Simulation summary

Within r2SCAN+rVV10, C28H12F2I2N4S12 (space group P-1) is found to have a total spin moment M_spin with spin–orbit coupling (SOC) of 0.40 μB per formula unit.

Within DFT (r2SCAN), MgZnMn₄S₈ (space group C2/m) is found to have a magnetization M of 0.00 μB/atom.

Hg₃In₂Se₆ (space group R3) was studied in r2SCAN+rVV10, where its formation energy from the elements equals -0.44 eV/atom.

CsCuCoBr₅ (space group P-1) was studied in r2SCAN+U+rVV10, where its Co NQCC (absolute value) equals 12.2 MHz and its highest NQR transition frequency for Co equals 2.57 MHz.